monoclinic Cs2BaAs2O6 (C2/m, #12) by DFT (r2SCAN) => calculated band gap 4.29 eV
tetragonal Sc5Zn2Bi (I4/mcm, #140) by DFT (r2SCAN) => interstitial electron count per f.u. 0.29
orthorhombic Ni2ZnIn2 (Immm, #71) by DFT (r2SCAN) => mean Bader atomic volume of nickel 14.2 Å³, mean Bader atomic volume of zinc 13.5 Å³, mean Bader atomic volume of indium 18.2 Å³
triclinic Sr4CoMn2O9 (P1, #1) by r2SCAN+U => K0 118 GPa
Tl3Sc3USe8 (R-3m) by r2SCAN+rVV10 shifted to the HSE06 gap => n(E ⊥ c) at 589 nm 3.17, refractive index for 589 nm light polarised parallel to the c-axis 3.05
rhombohedral CoBO3 (R-3c, #167) by r2SCAN+U shifted to the HSE06 gap => n(E ⊥ c) at 589 nm 2.33, refractive index for 589 nm light polarised parallel to the c-axis 2.22
monoclinic AgZn2F6 (C2/m, #12) by DFT (r2SCAN) => electron effective mass along an axis tilted 8 degrees from [10−1] 2.6 m₀, electron effective mass along the b axis 4.8 m₀, electron effective mass along an axis tilted 13 degrees from [101] 11 m₀
orthorhombic Ca2Pd2Ag (Immm, #71) by DFT (r2SCAN) => C44 18.1 GPa, C55 21.3 GPa, C66 35.8 GPa